Calculated properties

Calculations on near-interfacial nitrogen vacancy in the SiO$_2$/GaN(1$\bar{1}$00) system (d$_{int}$ = 0.6 Å in GaN (interface #2), 1NN shell: 3 Ga, 1 Si) with HISS (remark: one site in one model; shallow levels aren't counted; the defect moves or rebonds away from this site; includes a wider rearrangement of the stack) yield a stable charge state at the VBM of GaN of 3 e and a lowest-energy charge state with the Fermi level at the GaN CBM of -1 e.